Simulation summary

DFT (r2SCAN) gives a substitutional barium impurity at the lanthanum site (12-fold site) in tetragonal La5Cu2Bi (space group I4/mcm) (1 of 20 replaced) a substitution energy of 0.36 eV.
HISS predicts that orthorhombic AgC4N3 (space group Ima2) has a calculated smallest direct gap of 5.368 eV and a hole mass (harmonic mean over directions) of 2.086 m_e.
OFR2 gives a substitutional arsenic impurity at the tin site (site 2 of 8) in monoclinic ordered Sn0.5Ge0.1875Si0.3125 (space group Pm) (1 of 16 replaced) a density of states within about 0.4 eV of the Fermi level of 0.170 states/eV per atom.
r²SCAN+SOC predicts that Ga substituting for B in Pd2B (space group Pnnm) (1 in 8) has a density of states within about 0.4 eV of the Fermi level of 0.257 states/eV per atom.
hybrid DFT (HSE06) predicts that a neutral Ti vacancy in KTiS2 (space group R3m) (28-atom cell, from the pure elements) (remark: doubtful: it includes the strain energy of another functional's geometry) has a defect formation energy of 2.23 eV.
DFT (LDA) predicts that the orthorhombic TiTe(100) surface (space group Pnma) (film 10.1 angstroms in thickness) has a density of states within about 0.2 eV of the Fermi level of 1.093 states/eV per atom.
hybrid DFT (HSE06) gives the orthorhombic ordered ZnGa1.5Al1.5(010) surface (space group Immm) (film 9.9 angstroms in thickness) a work function of 4.42 eV.
DFT-PBEsol predicts that monoclinic ordered Na0.5Li0.5In0.5Ga0.5S2 (space group C2) has a volume of 23.3 Å³ per atom.
DFT-PBEsol gives a substitutional titanium impurity at the scandium site in tetragonal SrScSb (space group I4/mmm) (1 of 10 replaced) a density of states within about 0.4 eV of the Fermi level of 0.984 states/eV per atom, a spin polarisation near the Fermi level of 13.43 %, a net spin moment of the cell of 7.154 μB and a largest spin moment on one atom of 1.529 μB.
hybrid DFT (HSE06) gives monoclinic PbSn2ZnSe4 (space group P2/m) a calculated band gap of 0.00 eV.
hybrid DFT (HSE06) predicts that Cr2GaC MAX phase has a density of states within about 0.4 eV of the Fermi level of 0.355 states/eV per atom.
PBEsol+SOC predicts that a neutral indium vacancy (3-fold site) in rhombohedral InAlO3 (space group R3) (supercell size: 40 atoms) has a net spin moment of the cell of 2.999 μB, a largest spin moment on one atom of 0.521 μB and a largest orbital moment on one atom, in size of 0.005 μB.